Within GGA-PBEsol, randomly distributed N vacancies in tantalum nitride TaN (P-6m2, hexagonal) (2.9 defects per 100 lattice sites, i.e. 6% of the N sublattice) is found to have a typical distance from N to the nearest N of 2.87 Å, a typical distance from N to the nearest Ta of 2.21 Å and a typical distance from Ta to the nearest Ta of 2.87 Å.